uncovered (110) face of molybdenum, band of the antisymmetric deformation of CH3 bonded to C (2 modes per cell) at the reacting site after the step Pt(MeCp)Me3 → Pt(MeCp)Me2* + Me*, cell area 1.1 nm²
functional: r2SCAN+rVV10
remark: such values missed their lab check in r2SCAN+rVV10; other bonds also changed, which the equation doesn't show; the product may have lower forms
lowest harmonic frequency in the band: 1456 cm⁻¹
upper end of the band's harmonic frequency range: 1467 cm⁻¹

Q³ α-cristobalite SiO2(101) surface (4.9 SiOH nm⁻²), band of the antisymmetric deformation of CH3 bonded to O (4 modes per cell) at the reacting site after the step O-Hf(OMe)3* + H2S → O-Hf(OMe)2(SH)* + MeOH (earlier: Hf(OMe)4 monomer binds at O-H and loses OMe as MeOH), cell area 1.6 nm²
functional: r2SCAN+rVV10
remark: such values missed their lab check in r2SCAN+rVV10; the product may have lower forms
lowest harmonic frequency in the band: 1484 cm⁻¹
upper end of the band's harmonic frequency range: 1490 cm⁻¹

Si(110) slab with H atoms on the remaining surface sites, band of the rock of GeH3 bonded to Ge (2 modes per cell) at the reacting site after the step GeH4(g) → GeH3* + H* (at two bonded surface atoms (bare Ge and bare Ge)), cell area 1.3 nm²
functional: r2SCAN+rVV10
remark: the product may have lower forms
lowest harmonic frequency in the band: 468 cm⁻¹
upper end of the band's harmonic frequency range: 477 cm⁻¹

uncovered (0001) face of ruthenium, band of the antisymmetric C-H stretch of CH3 bonded to C (4 modes per cell) at the reacting site after the step ZnEt* → Zn* + Et* (earlier: ZnEt2 dissociates at its bond to Et), cell area 1.0 nm²
functional: r2SCAN+rVV10
remark: such values missed their lab check in r2SCAN+rVV10; the product may have lower forms
lowest harmonic frequency in the band: 3062 cm⁻¹
upper end of the band's harmonic frequency range: 3096 cm⁻¹

β-Si3N4(0001) with 6.0 NH2/nm² and 6.0 NH/nm², band of the antisymmetric C-H stretch of CH3 bonded to N (the lower in wavenumber of 2 such; 2 modes per cell) at the reacting site after the step N-H* + Mo(NtBu)2(NMe2)2 → N-Mo(NtBu)2(NMe2)* + HNMe2, cell area 1.5 nm²
functional: r2SCAN+rVV10
remark: such values missed their lab check in r2SCAN+rVV10; the product may have lower forms
lowest harmonic frequency in the band: 2981 cm⁻¹
upper end of the band's harmonic frequency range: 3005 cm⁻¹

clean Si0.5Ge0.5(001)-(2×1) surface, band of the antisymmetric deformation of CH3 bonded to Si (2 modes per cell) at the reacting site after the step SiH3CH3(g) → SiH2CH3* + H* (at the two atoms of one dimer (bare Si and bare Si)), cell area 2.5 nm²
functional: r2SCAN+rVV10
remark: the product may have lower forms
lowest harmonic frequency in the band: 1438 cm⁻¹
upper end of the band's harmonic frequency range: 1444 cm⁻¹

amorphous HfO2 surface model (OH coverage = 6.7 nm⁻²), band of the umbrella of CH3 bonded to Si (3 modes per cell) at the reacting site after the step O-H* + SiMe3(NMe2) → O-SiMe3* + HNMe2, cell area 1.2 nm²
functional: r2SCAN+rVV10
remark: such values missed their lab check in r2SCAN+rVV10; one small patch, and a learned potential made the glass; the product may have lower forms
lowest harmonic frequency in the band: 1249 cm⁻¹
upper end of the band's harmonic frequency range: 1269 cm⁻¹
harmonic frequency (E ⊥ surface): 1265 cm⁻¹
ν̃_harm for in-plane polarised light: 1256 cm⁻¹

(0001)-oriented α-Al2O3 with a hydroxylated surface (15.3 bridging OH sites/nm²), band of the bend of OH bonded to two Al and Hf (the lower in wavenumber of 2 such; 2 modes per cell) at the reacting site after the step O-H* + HfBr4 → O-HfBr3* + HBr, cell area 1.4 nm²
functional: r2SCAN+rVV10
remark: such values missed their lab check in r2SCAN+rVV10; the product may have lower forms
lowest harmonic frequency in the band: 847 cm⁻¹
upper end of the band's harmonic frequency range: 879 cm⁻¹
harmonic frequency (E ⊥ surface): 849 cm⁻¹
ν̃_harm for in-plane polarised light: 869 cm⁻¹